Q: What does RPBE against the same structure give for SrCN2 (space group I4/mcm, tetragonal) (compare: structure)?
A: The energy in RPBE above the lower structure in its try's report is 98 meV per atom.